DFT results

formula & symmetry & method & ΔG_OH* [eV] & overpotential for water oxidation to O₂ [V] & reaction Gibbs energy ΔG of the OH-to-O step [eV] & absolute deviation of ΔG_O − ΔG_OH from 1.6 eV [eV] \\
\hline
V₂MgO₅ & No. 63 & r2SCAN+U & -0.41 & 1.49 & 0.81 & 0.79 \\
Ti₄BaO₉ & No. 59 & r²SCAN & 2.32 & 1.09 & 2.30 & 0.70 \\